crystal; space group; system; functional; remark; result
bare (001) surface of monoclinic HfO₂; -; "F atom (bonded to Mo, and to Hf of the surface; one of 2 alike) of intact adsorbed MoF6, coverage 0.95 × 10¹⁴ cm⁻²"; r2SCAN on r2SCAN+rVV10 geometries; "the surface is metastable, as it has a lower form; partly dissociated, with a bond stretched by over 18%; at best metastable, as a reacted form is lower; a bond of the surface opens"; "ground-state q_Bader(F) -0.67 e; Bader charge of F with the core hole (hole charge included) 0.00 e; adsorbate's uptake of Bader electrons in response to core ionisation (overstates the charge transfer) 0.22"
2×1-reconstructed clean Ge(001); -; "reaction Si4H10(g) → Si2H5* + Si2H5* (dissociative adsorption; the two halves go to facing atoms of two dimer rows) at whichever two nearby dimer atoms give the lowest path (bare Ge and bare Ge), lateral cell area of 2.56 nm²"; r2SCAN+rVV10; not checked against measurements; "adsorption energy of the reactant before it reacts (negative values mean binding) -0.87 eV; reaction energy relative to the separated reactants -1.82 eV; reaction energy for the lowest-energy site found, from separated reactants to product -2.04 eV"
N₂H₄* → 2 NH₂* on Cp-precovered Ir(211) (1.6 Cp/nm²); -; 1.82 nm² cell; harmonic transition-state theory on r2SCAN+rVV10//rev-vdW-DF2; the same calculation in rev-vdW-DF2 missed its lab check on clean surfaces' barriers; "log10 of the rate constant of the forward reaction in s⁻¹ at 200 °C 11.3; log10 of the rate constant of the forward reaction in s⁻¹ at 300 °C 11.7; log10 of the rate constant of the forward reaction in s⁻¹ at 400 °C 12.0; log10 of the reverse rate constant in s⁻¹ at 300 °C, per site at unit coverages -12.0"
ZrN; #225; P bound to the N vacancy, vacancy creation plus P insertion beside 6 Zr, PH₃ dissociating to supply P and give off H₂, removed N at the pure element's chemical potential; RPBE on rescaled r2SCAN geometries; not checked against measurements; "solution energy without ZPE correction 2.84 eV; zero-point-corrected dissolution energy (zero-point term from r²SCAN) 2.70 eV"
amorphous oxide with a metal composition of In:Ga:Zn = 1:1:2; -; "Zn atom (bonded to 4 O; 3.72 Å from the defect) at an O vacancy holding one H (charge -1; as H on metal; the missing O was bonded to 2 Ga and 1 Zn; nearest metals Ga at 1.5 Å, Ga at 1.7 Å, Zn at 2.1 Å, Zn at 3.2 Å and Zn at 3.4 Å)"; r2SCAN; "not checked against measurements; a learned potential made the glass; metals trap two of the electrons, and in HSE06 such forms are almost never as stable as charge +1; without the cell's charged background, about 0.2 eV higher per unit of positive charge; with the core hole its sign may differ"; "initial-state Zn 1s core-level shift (CLS) from the mean Zn binding energy in the defect-free film -0.50 eV; Zn 1s BE shift (initial state only, same atom, defective minus pristine) 0.06 eV"
H/Mo(111) penetration TS; -; θ_H = 1.9 atoms/nm², between the lowest surface minimum and the lowest subsurface minimum at depth ≤ 2.15 Å; rev-vdW-DF2; run without spin, though it may be magnetic; "height h of H above the top atoms of the bare surface -1.59 angstrom; distance between H and the closest Mo atom 1.77 angstrom; net Bader charge of H -0.44 e"
Mo substituting for Ni at the Σ3 (111)[1-10] symmetric tilt grain boundary in CsCl-type NiAl; -; 1.76 solute atoms per nm²; PBEsol; not checked against measurements; E_seg at the most stable site vs. the same site type in bulk NiAl (negative if bound) -0.28 eV
amorphous oxide with a metal composition of In:Ga:Zn = 1:4:1; -; Ga atom (bonded to 5 O at 1.88 to 2.11 Å), no defects, quench #7; r2SCAN with semicore states; "such values missed their lab check; a learned potential made the glass"; gallium-71 quadrupolar coupling C_Q -8.4 MHz
amorphous oxide with a metal composition of In:Ga:Zn = 2:1:2; -; In atom (bonded to 5 O at 2.03 to 2.24 Å), no defects, quench #7; r2SCAN with semicore states; "such values missed their lab check, which had only other elements; a learned potential made the glass"; ¹¹⁵In nuclear quadrupole coupling constant (C_Q) -329 MHz
amorphous InGaZnO₄ with 6.9 OH groups/nm²; -; "N atom (in C8H20N2OTa; bonded to 2 C and Ta) of the adsorbed product of the step O-Ta(NtBu)(NEt2)2* + H2O → O-Ta(NtBu)(NEt2)(OH)* + HNEt2 (earlier: Ta(NtBu)(NEt2)3 binds at O-H and loses NEt2 as HNEt2), coverage 0.86 × 10¹⁴ cm⁻²"; r2SCAN+rVV10; "one small patch, and a learned potential made the glass; the surface is metastable, as it has a lower form; the product may have lower forms"; "length of the shortest nitrogen–carbon bond 1.46 angstrom; longest N–C bond length 1.47 angstrom; N–Ta bond length 1.98 angstrom; z − z(top heavy atom of the adsorbate-free surface) 2.0 angstrom"
wurtzite GaN; -; complex of a N interstitial and an Al-for-Ga substitution, charge +2, C1 symmetry, local vibrational mode: the 7th highest of 8, in a phonon gap; r2SCAN; its lab check passed, but had no case like this; "ν_harm 400 cm^-1; harmonic vibrational frequency with the defect's ¹⁴N replaced by ¹⁵N 399 cm^-1"
beta-Si3N4; P63/m; Ge on Si's site next to Hf on Si's site, charge -2, atom: Ge with 3 N at 1.93 to 2.06 Å, part of the defect; r2SCAN; -; Ge Bader charge q (ground state) 1.10 e